formula; system; theory; remark; result
surface reaction MoCl4_ads → MoCl3_ads + Cl_ads on Mo(110) with 10.7 × 10¹⁴ cm⁻² of preadsorbed CO; slab cell with a surface area of 1.12 nm²; harmonic transition-state theory on optB88-vdW//rev-vdW-DF2; "the same calculation in rev-vdW-DF2 missed its lab check on clean surfaces' barriers; it may split as it lands; a ligand has nearly left the adsorbed molecule; the saddle has no imaginary mode on a rigid slab; may be too fast, as any rise to the separated fragments isn't counted"; "200 °C forward rate constant, log10(k/s⁻¹) 3.9; 300 °C forward rate constant, log10(k/s⁻¹) 5.2; 400 °C forward rate constant, log10(k/s⁻¹) 6.1"
Al(C2H5)Cl2(ads) → AlCl2(ads) + C2H5(ads) on η2-phase CuAl(001), Al/Cu-terminated, Miller indices referred to axes b < c < a; -; harmonic transition-state theory on r2SCAN+rVV10//rev-vdW-DF2; the same calculation in rev-vdW-DF2 missed its lab check on barriers; "200 °C forward rate constant, log10(k/s⁻¹) 5.6; 300 °C forward rate constant, log10(k/s⁻¹) 6.8; 400 °C forward rate constant, log10(k/s⁻¹) 7.6; 300 °C reverse rate constant per site at unit coverages, log10(k/s⁻¹) 9.7; base-10 logarithm of the reactive sticking coefficient at 300 °C 0.0"
reaction SiHCl3* → SiHCl2* + Cl* on Co/Si-terminated CoSi(100) precovered with 8.5 Cl per nm²; slab cell with a surface area of 1.17 nm²; harmonic transition-state theory on rev-vdW-DF2; "this method missed its lab check on clean surfaces' barriers; the surface itself rearranges; the saddle has no imaginary mode on a rigid slab; the layer rearranges into a higher form than its reference, and a lower one may exist"; "200 °C forward rate constant, log10(k/s⁻¹) -16.4; 300 °C forward rate constant, log10(k/s⁻¹) -11.6; 400 °C forward rate constant, log10(k/s⁻¹) -8.3"
reaction EtCpH* → (EtCp)* + H* on Al-terminated NiAl(100); EtCpH: 1-ethylcyclopentadiene; harmonic transition-state theory on rev-vdW-DF2; this method missed its lab check on barriers; "200 °C forward rate constant, log10(k/s⁻¹) 4.4; 300 °C forward rate constant, log10(k/s⁻¹) 6.1; 400 °C forward rate constant, log10(k/s⁻¹) 7.3; 300 °C reverse rate constant per site at unit coverages, log10(k/s⁻¹) 2.2; base-10 logarithm of the reactive sticking coefficient at 300 °C 0.0"
Cp(ads) → cyclo[CCHCHCHCH](ads) + H(ads) on Ti5Si3(0001) (Si/Ti termination); -; harmonic transition-state theory on rev-vdW-DF2; "this method missed its lab check on barriers; the program warned about an electronic state"; "200 °C forward rate constant, log10(k/s⁻¹) 6.1; 300 °C forward rate constant, log10(k/s⁻¹) 7.3; 400 °C forward rate constant, log10(k/s⁻¹) 8.1; 300 °C reverse rate constant per site at unit coverages, log10(k/s⁻¹) -1.6"
elementary step cyclo[CH2CH2CH2CHCH2CH2CHCH]* → 1,5-COD* + H* over Rh(100); cod: 1,5-cyclooctadiene; harmonic transition-state theory on r2SCAN+rVV10//rev-vdW-DF2; the same calculation in rev-vdW-DF2 missed its lab check on barriers; "200 °C forward rate constant, log10(k/s⁻¹) 9.2; 300 °C forward rate constant, log10(k/s⁻¹) 10.0; 400 °C forward rate constant, log10(k/s⁻¹) 10.5; 300 °C reverse rate constant per site at unit coverages, log10(k/s⁻¹) 5.8"
elementary step CHNH* → CH* + NH* on the Al-terminated D0₂₃-ZrAl3(110) slab; -; harmonic transition-state theory on rev-vdW-DF2; this method missed its lab check on barriers; "200 °C forward rate constant, log10(k/s⁻¹) 6.0; 300 °C forward rate constant, log10(k/s⁻¹) 7.3; 400 °C forward rate constant, log10(k/s⁻¹) 8.2; 300 °C reverse rate constant per site at unit coverages, log10(k/s⁻¹) -2.3"
the reaction Co(acac)3* → Co(acac)2* + acac* on Co(0001); acac: acetylacetonate; harmonic transition-state theory on r2SCAN+rVV10//rev-vdW-DF2; "the same calculation in rev-vdW-DF2 missed its lab check on barriers; its magnetic state may differ from rev-vdW-DF2's; close to its periodic image, so may depend on the cell's size; it probably has a faster way to split; no saddle, and the path may rise further"; "200 °C forward rate constant, log10(k/s⁻¹) 8.6; 300 °C forward rate constant, log10(k/s⁻¹) 9.3; 400 °C forward rate constant, log10(k/s⁻¹) 9.8; 300 °C reverse rate constant per site at unit coverages, log10(k/s⁻¹) 9.0; base-10 logarithm of the reactive sticking coefficient at 300 °C 0.0"
reaction Ti(CH3)Cl3* → TiCl3* + CH3* on Al-terminated γ-TiAl(110) precovered with 8.8 Cl per nm²; slab cell with a surface area of 1.37 nm²; harmonic transition-state theory on RPBE//rev-vdW-DF2; "the surface itself rearranges; the layer rearranges into a lower form than its reference; an adsorbed state may be short-lived; the layer has a lower arrangement that the search missed; counts from the reactant's rearranged layer; the top may be too high, as its layer is in a higher form than the reactant's; the search may have missed a lower arrangement of the layer; may include a further rebuilding of the surface; the layer is metastable; no saddle, and the path may rise further; may be too fast, as any rise to the separated fragments isn't counted; the reactant is unbound in this method, so this means little"; "200 °C forward rate constant, log10(k/s⁻¹) -26.2; 300 °C forward rate constant, log10(k/s⁻¹) -19.9; 400 °C forward rate constant, log10(k/s⁻¹) -15.6"
reaction HfCp(NH)Cl* → HfCpCl* + NH* on Hf/N-terminated HfN(100); -; harmonic transition-state theory on rev-vdW-DF2; this method missed its lab check on barriers; "200 °C forward rate constant, log10(k/s⁻¹) -9.4; 300 °C forward rate constant, log10(k/s⁻¹) -5.4; 400 °C forward rate constant, log10(k/s⁻¹) -2.6; 300 °C reverse rate constant per site at unit coverages, log10(k/s⁻¹) 8.2"
reaction SiH2I2* → SiH2I* + I* on Si-terminated CoSi2(111) precovered with 2.7 Me-amd per nm²; 1.49 nm² cell, Me-amd: N,N'-dimethylacetamidinate; harmonic transition-state theory on r2SCAN+rVV10//rev-vdW-DF2; "the same calculation in rev-vdW-DF2 missed its lab check on clean surfaces' barriers; the layer has a lower arrangement that the search missed; the barrier may be too low, as DFT didn't follow the whole path"; "200 °C forward rate constant, log10(k/s⁻¹) 10.7; 300 °C forward rate constant, log10(k/s⁻¹) 10.9; 400 °C forward rate constant, log10(k/s⁻¹) 11.1; base-10 logarithm of the reaction probability per incident gas molecule at 300 °C, if not blocked by the layer -0.1"
reaction Al(CH3)3* → Al(CH3)2* + CH3* on Al/Rh-terminated RhAl(110) precovered with 3.0 PF3 per nm²; slab cell with a surface area of 1.01 nm²; harmonic transition-state theory on rev-vdW-DF2; "this method missed its lab check on clean surfaces' barriers; a bond is so stretched that an adsorbate may be little more than its pieces; an adsorbed state may be short-lived"; "200 °C forward rate constant, log10(k/s⁻¹) 12.3; 300 °C forward rate constant, log10(k/s⁻¹) 12.4; 400 °C forward rate constant, log10(k/s⁻¹) 12.5"
Ru(C2H5)Cp(CO)2* → Ru(C2H4)Cp(CO)2* + H* on Ru(10-15) with 4.1 co-adsorbed C2H5 per nm²; slab cell with a surface area of 1.69 nm²; harmonic transition-state theory on optB88-vdW//rev-vdW-DF2; "the same calculation in rev-vdW-DF2 missed its lab check on clean surfaces' barriers; may be too fast, as any rise to the separated fragments isn't counted"; "200 °C forward rate constant, log10(k/s⁻¹) 2.6; 300 °C forward rate constant, log10(k/s⁻¹) 4.5; 400 °C forward rate constant, log10(k/s⁻¹) 5.8"
the reaction IrO(acac)* → IrO* + acac* on Ir(100); acac: acetylacetonate; harmonic transition-state theory on optB88-vdW//rev-vdW-DF2; "the same calculation in rev-vdW-DF2 missed its lab check on barriers; the barrier may be too low, as DFT didn't follow the whole path"; "200 °C forward rate constant, log10(k/s⁻¹) 3.4; 300 °C forward rate constant, log10(k/s⁻¹) 5.1; 400 °C forward rate constant, log10(k/s⁻¹) 6.3; 300 °C reverse rate constant per site at unit coverages, log10(k/s⁻¹) -4.4"
NbCl5* + H* → NbCl4* + HCl* on NbSi2(10-12) (Si termination, precovered with 9.8 H per nm²); slab cell with a surface area of 1.53 nm²; harmonic transition-state theory on r2SCAN+rVV10//rev-vdW-DF2; "the same calculation in rev-vdW-DF2 missed its lab check on clean surfaces' barriers; the surface itself rearranges; the layer rearranges into a higher form than its reference, and a lower one may exist; may be too fast, as any rise to the separated fragments isn't counted"; "log10 of the forward rate coefficient in s⁻¹ per surface site at 200 °C, for unit coverages of the reactants -4.4; log10 of the forward rate coefficient in s⁻¹ per surface site at 300 °C, for unit coverages of the reactants -1.2; log10 of the forward rate coefficient in s⁻¹ per surface site at 400 °C, for unit coverages of the reactants 1.0"
surface reaction CH2CCH* → CH2CC* + H* over θ-CuAl2(101) (Al/Cu termination); -; harmonic transition-state theory on rev-vdW-DF2; this method missed its lab check on barriers; "200 °C forward rate constant, log10(k/s⁻¹) -1.3; 300 °C forward rate constant, log10(k/s⁻¹) 1.3; 400 °C forward rate constant, log10(k/s⁻¹) 3.2; 300 °C reverse rate constant per site at unit coverages, log10(k/s⁻¹) 4.1"
reaction cyclo[CH2CH2CH2CHCH]* → cyclo[CH2CH2CHCHCH]* + H* on Si/Ti-terminated C54-TiSi2(131) (axes a < b < c); -; harmonic transition-state theory on RPBE//rev-vdW-DF2; -; "200 °C forward rate constant, log10(k/s⁻¹) 7.0; 300 °C forward rate constant, log10(k/s⁻¹) 8.1; 400 °C forward rate constant, log10(k/s⁻¹) 8.9; 300 °C reverse rate constant per site at unit coverages, log10(k/s⁻¹) 11.2; base-10 logarithm of the reactive sticking coefficient at 300 °C -8.8"
the reaction SiH2CH2CHCH2* → CH2CHCH2* + SiH2* on Ni/Si-terminated NiSi(010) (axes b < a < c); -; harmonic transition-state theory on r2SCAN+rVV10//rev-vdW-DF2; the same calculation in rev-vdW-DF2 missed its lab check on barriers; "200 °C forward rate constant, log10(k/s⁻¹) 2.8; 300 °C forward rate constant, log10(k/s⁻¹) 4.6; 400 °C forward rate constant, log10(k/s⁻¹) 5.9; 300 °C reverse rate constant per site at unit coverages, log10(k/s⁻¹) 2.2"
Si3H8(ads) → SiH3SiHSiH3(ads) + H(ads) on Si-terminated IrSi(011), axes b < a < c, at an Cl precoverage of 8.9 nm⁻²; slab cell with a surface area of 1.57 nm²; harmonic transition-state theory on optB88-vdW//rev-vdW-DF2; the same calculation in rev-vdW-DF2 missed its lab check on clean surfaces' barriers; "200 °C forward rate constant, log10(k/s⁻¹) 1.7; 300 °C forward rate constant, log10(k/s⁻¹) 3.1; 400 °C forward rate constant, log10(k/s⁻¹) 4.1"
reaction Si3H8* → SiH3SiH2SiH2* + H* on Ni-terminated δ-Ni2Si(100) (axes b < a < c) precovered with 2.9 PF3 per nm²; slab cell with a surface area of 1.05 nm²; harmonic transition-state theory on RPBE//rev-vdW-DF2; "the layer rearranges into a higher form than its reference, and a lower one may exist; an adsorbate has partly split; it may split as it lands"; "200 °C forward rate constant, log10(k/s⁻¹) 12.7; 300 °C forward rate constant, log10(k/s⁻¹) 12.8; 400 °C forward rate constant, log10(k/s⁻¹) 12.9"
Ni(C2H5)Cl* + H* -> NiCl* + C2H6* step on the Al-terminated Ni2Al3(10-11) slab; -; harmonic transition-state theory on r2SCAN+rVV10//rev-vdW-DF2; "the same calculation in rev-vdW-DF2 missed its lab check on barriers; the saddle is only one stage's, and another may be higher; DFT didn't follow the whole path"; "log10 of the forward rate coefficient in s⁻¹ per surface site at 200 °C, for unit coverages of the reactants 2.4; log10 of the forward rate coefficient in s⁻¹ per surface site at 300 °C, for unit coverages of the reactants 4.3; log10 of the forward rate coefficient in s⁻¹ per surface site at 400 °C, for unit coverages of the reactants 5.6; 300 °C reverse rate constant per site at unit coverages, log10(k/s⁻¹) 5.5"
reaction ScCp2Cl* → Sc(cyclo[CCHCHCHCH])CpCl* + H* on Al/Sc-terminated Al3Sc(111) precovered with 15.3 Al per nm²; slab cell with a surface area of 2.03 nm²; harmonic transition-state theory on r2SCAN+rVV10//rev-vdW-DF2; "the same calculation in rev-vdW-DF2 missed its lab check on clean surfaces' barriers; the surface itself rearranges; the layer rearranges into a higher form than its reference, and a lower one may exist; may be too fast, as any rise to the separated fragments isn't counted"; "200 °C forward rate constant, log10(k/s⁻¹) -0.2; 300 °C forward rate constant, log10(k/s⁻¹) 2.0; 400 °C forward rate constant, log10(k/s⁻¹) 3.6"
the reaction H2* → 2 H* on Si-terminated tetragonal MoSi2(112) precovered with 8.1 Cl per nm²; 1.24 nm² cell; harmonic transition-state theory on r2SCAN+rVV10//rev-vdW-DF2; "the same calculation in rev-vdW-DF2 missed its lab check on clean surfaces' barriers; the surface itself rearranges; the layer rearranges into a lower form than its reference; the layer has a lower arrangement that the search missed; counts from the reactant's rearranged layer; may include a further rebuilding of the surface; DFT didn't follow the whole path"; "200 °C forward rate constant, log10(k/s⁻¹) 3.0; 300 °C forward rate constant, log10(k/s⁻¹) 4.2; 400 °C forward rate constant, log10(k/s⁻¹) 5.1"
*CCHCHCO → *CCHCHC + *O over Pt(111); -; harmonic transition-state theory on rev-vdW-DF2; this method missed its lab check on barriers; "200 °C forward rate constant, log10(k/s⁻¹) -12.9; 300 °C forward rate constant, log10(k/s⁻¹) -8.5; 400 °C forward rate constant, log10(k/s⁻¹) -5.4; 300 °C reverse rate constant per site at unit coverages, log10(k/s⁻¹) -0.8"
dissociation of SiH4* into SiH3* and H* on the Si-terminated HfSi(210) surface (lattice parameters b < c < a); -; harmonic transition-state theory on r2SCAN+rVV10//rev-vdW-DF2; the same calculation in rev-vdW-DF2 missed its lab check on barriers; "200 °C forward rate constant, log10(k/s⁻¹) 11.4; 300 °C forward rate constant, log10(k/s⁻¹) 11.7; 400 °C forward rate constant, log10(k/s⁻¹) 12.0; 300 °C reverse rate constant per site at unit coverages, log10(k/s⁻¹) 10.9; base-10 logarithm of the reactive sticking coefficient at 300 °C 0.0"
Ti(CH3)Cl3* → Ti(CH2)Cl3* + H* on Al3Ti(110), Al-terminated, 5.7 C2H5 nm⁻² precoverage; slab cell with a surface area of 1.4 nm²; harmonic transition-state theory on RPBE//rev-vdW-DF2; "an adsorbed state may be short-lived; the layer rearranges into a higher form than its reference, and a lower one may exist; a lower path may have been missed; may be too fast, as any rise to the separated fragments isn't counted; the reactant is unbound in this method, so this means little"; "200 °C forward rate constant, log10(k/s⁻¹) -22.3; 300 °C forward rate constant, log10(k/s⁻¹) -16.3; 400 °C forward rate constant, log10(k/s⁻¹) -12.1"
the reaction RuH2(PF3)* → RuH(PF3)* + H* on Al/Ru-terminated RuAl(110); -; harmonic transition-state theory on optB88-vdW//rev-vdW-DF2; "the same calculation in rev-vdW-DF2 missed its lab check on barriers; a ligand is bound by another atom than usual"; "200 °C forward rate constant, log10(k/s⁻¹) 12.4; 300 °C forward rate constant, log10(k/s⁻¹) 12.6; 400 °C forward rate constant, log10(k/s⁻¹) 12.7; 300 °C reverse rate constant per site at unit coverages, log10(k/s⁻¹) 9.5"